MoO2Cl2 on Si0.5Ge0.5(100) with Si–OH and Ge–H on every dimer, arranged on alternate sides of the row, coverage 0.82 per nm², reacted: split into MoOCl2 (on Ge and H) and O (on Ge and Si), 1 Mo-O bond opened | HSE06-D3//r2SCAN+rVV10 (remark: not checked against measurements; one random arrangement of the alloy; other products may be lower) | reactive adsorption energy from the gas (negative if exothermic) -1.60 eV
SiH2Cl2/a-InGaZnO4, clean amorphous surface, coverage 0.86 per nm², reacted: split into SiH2Cl (on O and Zn) and Cl (on Ga), 1 Si-Cl bond opened | ωB97M-V//r2SCAN+rVV10 (remark: not checked against measurements; one small patch, and a learned potential made the glass; other products may be lower) | reactive adsorption energy from the gas (negative if exothermic) -2.99 eV
SiMe3(OMe) adsorbed on bare cubic TaN(100), distorted, coverage 0.65 per nm², reacted: split into SiC3H9 (on N) and CH3O (on Ta), 1 Si-O bond opened | vdW-DF2 (remark: the same calculation in r2SCAN+rVV10 missed its lab check; the thin slab distorts; the surface is metastable, as it has a lower form; other products may be lower) | reactive adsorption energy from the gas (negative if exothermic) -1.28 eV
H2S(ads) on bare β-phase Mo2N(001), coverage 0.69 per nm², reacted: split into S (on Mo) and 2 × H (on Mo), 2 S-H bonds opened | RPBE (remark: the same calculation in r2SCAN+rVV10 missed its lab check; the surface is metastable, as it has a lower form; other products may be lower) | reactive adsorption energy from the gas (negative if exothermic) -2.85 eV
AlMe2(OiPr) adsorbed on bare rutile TiO2(110), coverage 0.87 per nm², reacted: split into AlC4H10O (on O and Ti) and CH3 (on Ti), 1 Al-C bond opened | HSE06-D3//r2SCAN+rVV10 (remark: not checked against measurements; depends on the slab's thickness; counts from the monomer, though the vapour can be largely dimers; other products may be lower) | reactive adsorption energy from the gas (negative if exothermic) -3.36 eV
TiCl4 + clean bixbyite Y2O3(111) system, coverage 0.52 per nm², reacted: split into TiCl3 (on O) and Cl (on Y), 1 Ti-Cl bond opened | ωB97M-V//r2SCAN+rVV10 (remark: not checked against measurements; other products may be lower) | reactive adsorption energy from the gas (negative if exothermic) -4.09 eV
F2 adsorbed on Si(110)-(1×1)-H with monolayer H termination of the top Si atoms, coverage 0.80 per nm², reacted: split into 2 × F (on Si), 1 F-F bond opened | ωB97M-V//r2SCAN+rVV10 (remark: not checked against measurements) | reactive adsorption energy from the gas (negative if exothermic) -7.77 eV
HNEtMe adsorbed on amorphous SiO2 with 4.1 OH per nm², coverage 0.69 per nm², reacted: C3H10N (with H from the surface, unbound) | rev-vdW-DF2//r2SCAN+rVV10 (remark: the same calculation in r2SCAN+rVV10 missed its lab check; one small patch, and a learned potential made the glass; the surface is metastable, as it has a lower form; other products may be lower) | reactive adsorption energy from the gas (negative if exothermic) -1.18 eV
HF adsorbed on hydroxylated monoclinic ZrO2(001) with 7.5 × 10¹⁴ bridging OH per cm², coverage 0.93 per nm², reacted: split into F (on Zr) and H (on O), 1 F-H bond opened | ωB97M-V//r2SCAN+rVV10 (remark: not checked against measurements; other products may be lower) | reactive adsorption energy from the gas (negative if exothermic) -1.57 eV
ZrCp(NMe2)3 adsorbed on bare α-Al2O3(0001), coverage 0.73 per nm², reacted: split into ZrC6H18N3 (on Al and O) and C5H5 (on Al), 5 Zr-C bonds opened | r2SCAN+rVV10 (remark: not checked against measurements; other products may be lower) | reactive adsorption energy from the gas (negative if exothermic) -5.58 eV
2,2,6,6-tetramethyl-3,5-heptanedione (enol) adsorbed on amorphous Si3N4 with 4.3 NH2 and 4.3 NH per nm², coverage 0.43 per nm², reacted: 1 of its O on 1 Si, 1 of its C on 1 N, inserted into a surface bond, and in the surface 1 Si-N bond opened | RPBE-D3//r2SCAN+rVV10 (remark: not checked against measurements; one small patch, and a learned potential made the glass; the surface is metastable, as it has a lower form; other products may be lower) | reactive adsorption energy from the gas (negative if exothermic) -0.57 eV
F2 on Ge(100)-(2×1) with each dimer atom capped by a single H, coverage 0.78 per nm², reacted: split into HF (with H from the surface, unbound) and F (on Ge), 1 F-F bond opened | RPBE-D3//r2SCAN+rVV10 (remark: not checked against measurements) | reactive adsorption energy from the gas (negative if exothermic) -6.16 eV
adsorbed H2O2 on bare Ir(111), coverage 0.98 per nm², reacted: split into OH2 (on Ir) and O (on Ir), 1 O-O and 1 O-H bonds opened and 1 O-H bond formed | RPBE (remark: the same calculation in r2SCAN+rVV10 missed its lab check; other products may be lower) | reactive adsorption energy from the gas (negative if exothermic) -2.54 eV
H2S adsorbed on hydroxylated monoclinic HfO2(-111), with 2.3 terminal OH, 2.3 bridging OH and 2.3 H2O per nm², coverage 0.76 per nm², reacted: split into SH (on Hf) and H (on O), 1 S-H bond opened | RPBE-D3//r2SCAN+rVV10 (remark: not checked against measurements; other products may be lower) | reactive adsorption energy from the gas (negative if exothermic) -0.53 eV
OH on bare TiN(111) (Ti termination), coverage 1.08 per nm², reacted: split into O (on Ti) and H (on Ti), 1 O-H bond opened | r2SCAN+rVV10 (remark: this method missed its lab check; the slab's magnetism is unchecked; the slab's magnetism is probably much exaggerated; other products may be lower) | reactive adsorption energy from the gas (negative if exothermic) -7.54 eV
InMe3 adsorbed on hydroxylated rutile SnO2(110), with 4.7 terminal OH and 4.7 bridging OH per nm², coverage 0.78 per nm², reacted: split into InCH3 (on O) and C2H6 (unbound), 2 In-C bonds opened and 1 C-C bond formed | RPBE-D3//r2SCAN+rVV10 (remark: not checked against measurements; electrons probably enter the slab's conduction band, so it's sensitive to the cell and method; depends on the slab's thickness; other products may be lower) | reactive adsorption energy from the gas (negative if exothermic) -1.98 eV
SiMe3(NMe2) adsorbed on bare AlN(10-10), coverage 1.08 per nm², reacted: split into SiC4H12N (on Al and N) and CH3 (on Al), 1 Si-C bond opened | ωB97M-V//r2SCAN+rVV10 (remark: not checked against measurements; other products may be lower) | reactive adsorption energy from the gas (negative if exothermic) -4.01 eV
EtOH adsorbed on hydroxylated wurtzite ZnO(0001), with 5.6 bridging OH per nm², coverage 0.92 per nm², reacted: split into C2H5O (on Zn) and H (on O), 1 O-H bond opened | rev-vdW-DF2//r2SCAN+rVV10 (remark: not checked against measurements; the slab has an unscreened polarization field; other products may be lower) | reactive adsorption energy from the gas (negative if exothermic) -1.25 eV
XeF2 adsorbed on bare Co(0001), coverage 1.19 per nm², reacted: split into Xe (unbound) and 2 × F (on Co), 2 Xe-F bonds opened | vdW-DF2 (remark: the same calculation in r2SCAN+rVV10 missed its lab check) | reactive adsorption energy from the gas (negative if exothermic) -5.18 eV
OH adsorbed on 4H-SiC(0001), with one H on each top Si atom, coverage 1.02 per nm², reacted: OH2 (with H from the surface, unbound) | HSE06-D3//r2SCAN+rVV10 (remark: not checked against measurements; other products may be lower) | reactive adsorption energy from the gas (negative if exothermic) -1.46 eV
adsorbed XeF2 on bare Cu(111), coverage 1.14 per nm², reacted: split into Xe (unbound) and 2 × F (on Cu), 2 Xe-F bonds opened | vdW-DF2 (remark: the same calculation in r2SCAN+rVV10 missed its lab check) | reactive adsorption energy from the gas (negative if exothermic) -4.64 eV
diethylzinc on clean Mo(110), coverage 0.89 per nm², reacted: split into ZnC2H5 (on Mo) and C2H5 (on Mo), 1 Zn-C bond opened | r2SCAN+rVV10 (remark: this method missed its lab check; other products may be lower) | reactive adsorption energy from the gas (negative if exothermic) -2.92 eV
Zr(NMe2)4 adsorbed on bare W(110), coverage 0.88 per nm², reacted: split into ZrC8H23N4 (on W) and H (on W), 2 C-H bonds opened and 1 Zr-H bond formed | rev-vdW-DF2 (remark: the same calculation in r2SCAN+rVV10 missed its lab check; other products may be lower) | reactive adsorption energy from the gas (negative if exothermic) -4.49 eV
acetylacetone (enol) adsorbed on fluorinated bixbyite In2O3(111), with 3.4 bridging F per nm², coverage 0.56 per nm², reacted: split into C5H7O2 (on In) and H (on O), 1 O-H bond opened | ωB97M-V//r2SCAN+rVV10 (remark: not checked against measurements; other products may be lower) | reactive adsorption energy from the gas (negative if exothermic) -2.00 eV
ClF3 on an initially clean (100) surface of MgO, coverage 0.71 per nm², reacted: split into F2Cl (on Mg) and F (on Mg), 1 Cl-F bond opened | r2SCAN+rVV10 (remark: not checked against measurements; other products may be lower) | reactive adsorption energy from the gas (negative if exothermic) -1.96 eV
ZnEt2 adsorbed on bare GaAs(110), coverage 0.74 per nm², reacted: split into ZnC2H5 (on As) and C2H5 (on Ga), 1 Zn-C bond opened | r2SCAN+rVV10 (remark: this method missed its lab check; other products may be lower) | reactive adsorption energy from the gas (negative if exothermic) -1.61 eV